Computed values

diamond cubic Si (space group Fd3̄m), substitutional Ag impurity (Ag_Si), charge -1, spin 1, about C3v symmetry, nucleus: Si with 4 Si at 2.32 to 2.36 Å, 3.82 Å from the atom with the most spin, mean of 3 alike by r²SCAN on HSE06 geometries (remark: the ground state is unsure; the isotropic part lacks core polarization) → ²⁹Si isotropic hyperfine coupling constant -7.22 MHz, anisotropic ²⁹Si hyperfine constant b (A∥ = a + 2b) -1.25 MHz
β-Si₃N₄, complex formed by C at the Si position and C at the Si position (C_Si–C_Si), charge +1, spin 1/2, about Cs symmetry, nucleus: Si with 4 N at 1.72 to 1.76 Å, 3.11 Å from the atom with the most spin, mean of 2 alike by PBEsol on HSE06 geometries (remark: the isotropic part lacks core polarization) → ²⁹Si isotropic hyperfine coupling constant 3.48 MHz, anisotropic ²⁹Si hyperfine constant b (A∥ = a + 2b) -0.56 MHz
α-quartz SiO₂ (space group P3₂21), complex formed by N at the O position and N at the O position (N_O–N_O), charge +1, spin 1/2, about C1 symmetry, nucleus: Si with 3 O at 1.59 to 1.62 Å and 1 N at 1.87 Å, 1.87 Å from the atom with the most spin by r²SCAN on HSE06 geometries (remark: the isotropic part lacks core polarization) → ²⁹Si isotropic hyperfine coupling constant 13.0 MHz, anisotropic ²⁹Si hyperfine constant b (A∥ = a + 2b) -1.49 MHz
Si2N2O (space group Cmc21), vacancy of N next to interstitial H, charge -1, spin 1/2, about C1 symmetry, nucleus: Si with 1 H at 1.54 Å, 1 O at 1.66 Å and 2 N at 1.78 to 1.81 Å, with the most spin by HSE06 (remark: this charge is never the stable one; the isotropic part lacks core polarization) → ²⁹Si isotropic hyperfine coupling constant -332 MHz, anisotropic ²⁹Si hyperfine constant b (A∥ = a + 2b) -24.2 MHz
4H-SiC, complex formed by B at the C position and B at the C position (B_C–B_C), 4H polytype, charge +1, spin 1/2, on the quasi-cubic site of C and the quasi-cubic site of C, about C1 symmetry, nucleus: Si with 3 C at 1.88 to 1.89 Å and 1 B at 1.95 Å, 3.46 Å from the atom with the most spin by PBEsol on HSE06 geometries (remark: probably depends on the cell's size; the isotropic part lacks core polarization) → ²⁹Si isotropic hyperfine coupling constant 5.11 MHz, anisotropic ²⁹Si hyperfine constant b (A∥ = a + 2b) -3.17 MHz
zincblende Si₀.₅Ge₀.₅ (space group F4̄3m), Si self-interstitial (Siᵢ), an ordered alloy, charge +1, spin 1/2, about C1 symmetry, nucleus: Si with 5 Ge at 2.37 to 2.69 Å, 4.88 Å from the atom with the most spin by r²SCAN on HSE06 geometries (remark: this charge is never the stable one; sensitive to the k-mesh; rough, as it's sensitive to the k-mesh; the isotropic part lacks core polarization) → ²⁹Si isotropic hyperfine coupling constant -22.9 MHz, anisotropic ²⁹Si hyperfine constant b (A∥ = a + 2b) -3.44 MHz
monoclinic HfO₂ (space group P2₁/c), complex formed by Si at the Hf position and the N interstitial (Si_Hf–Nᵢ), charge 0, spin 1/2, about C1 symmetry, nucleus: Si with 4 O at 1.68 to 1.85 Å and 1 N at 1.87 Å, part of the defect, 1.87 Å from the atom with the most spin by r²SCAN on HSE06 geometries (remark: this charge is never the stable one; the isotropic part lacks core polarization) → ²⁹Si isotropic hyperfine coupling constant 34.5 MHz, anisotropic ²⁹Si hyperfine constant b (A∥ = a + 2b) 0.71 MHz